Computed values

Compound  System  Functional  Remark  Result
amorphous InGaZnO₄  O atom (bonded to 2 Ga and 2 Zn; 2.48 Å from the defect) at interstitial H (charge -1; as H on metal; nearest metals In at 2.1 Å, In at 2.1 Å, Zn at 2.7 Å, Ga at 2.7 Å and In at 2.7 Å)  r2SCAN meta-GGA  not checked against measurements; a learned potential made the glass; usually not the lowest form at this charge; without the cell's charged background, about 0.2 eV higher per unit of positive charge; with the core hole its sign may differ  initial-state O 1s binding energy relative to the average for oxygen in the defect-free film -0.18 eV; O 1s binding energy shift in the initial-state approximation, relative to the same atom without the defect -0.08 eV
substitutional Cl at the Al site of the Σ5 (210)[001] symmetric tilt grain boundary in CsCl-type NiAl  one solute per 0.73 nm² of GB, occupying the most loosely packed Al site  r2SCAN meta-GGA  not checked against measurements  impurity segregation energy with respect to a substitutional lattice site in bulk NiAl (negative if bound) -2.09 eV
SiH₄–NiSi(010) adsorption system (nickel/silicon surface termination, Miller indices in the b < a < c setting)  -  rev-vdW-DF2  this method missed its lab check; some starts fell apart, so it may be short-lived  adsorbate binding energy (negative = attractive) -0.81 eV
bare ruthenium(0001)  reaction [C4H9S]* + Ru(EtCp)2 → EtCp* + [C4H9S]Ru(EtCp) (Ru(EtCp)2 = bis(ethylcyclopentadienyl)ruthenium) at a full inhibitor layer of butanethiol (bound by BuSH → C4H9S* + ½ H2; 5.7 per nm²), less one molecule per cell,, 1.57 nm² surface unit cell  rev-vdW-DF2//r²SCAN+rVV10  not checked against measurements; an inhibitor lifts off the surface, over an unknown barrier; includes a rearrangement of the surface; its electronic state is in doubt; the top may be a constrained point on the way into the layer  transition-state energy relative to the separated reactants 2.62 eV
polar orthorhombic (Pca21) HfO2  (111) film at -3% biaxial strain  DFT (PBEsol)  not checked against measurements  mean static dielectric constant at fixed strain 20.9; clamped out-of-plane dielectric constant of the film (static) 23.0; tr(ε_∞)/3 5.16; static relative permittivity ε_r along the long axis a at constant strain 18.5; ε_22(0), electronic plus ionic, at fixed strain 22.6; polar-axis (c) static dielectric constant, strain-clamped 21.7
H-covered Si(001)-2×1, strained by −3.0% in its plane  reaction PH3(g) + H* → PH2* + H2(g) (exchange with a surface group; the two bonds swap partners) at a surface Si atom, surface cell area 2.22 nm²  ωB97M-V//r²SCAN+rVV10 with a CCSD(T) cluster correction  not checked against measurements  activation barrier from the adsorbed state 2.52 eV; transition-state energy relative to the separated reactants 2.29 eV; E_a,rev (from adsorbed products) 2.57 eV; overall activation energy, largest rise from any state to a later one, with desorption included 2.52 eV
amorphous InGaZnO_x (In/Ga/Zn molar ratio 1/3/2)  In atom (with a share of the trapped electrons; neighbours O at 2.08, 2.15, 2.25 and 2.36 Å; nearest metal In at 2.91 Å; 1.89 Å from the defect) at an O vacancy (charge 0; the missing O was bonded to 2 In, 1 Ga and 1 Zn; nearest metals In at 1.8 Å, In at 1.9 Å, Ga at 2.2 Å, Zn at 2.5 Å and Ga at 3.6 Å)  r2SCAN meta-GGA  not checked against measurements; a learned potential made the glass; with the core hole its sign may differ  initial-state In 1s binding energy relative to the average for indium in the defect-free film 0.15 eV; In 1s binding energy shift in the initial-state approximation, relative to the same atom without the defect 0.26 eV
the reaction Hf(NH2)Br* → Hf(NH)Br* + H* on Hf/N-terminated HfN(100)  -  optB88-vdW//rev-vdW-DF2  this method puts whole depositions too far uphill; the program warned about an electronic state  energy of reaction with all species adsorbed separately -0.45 eV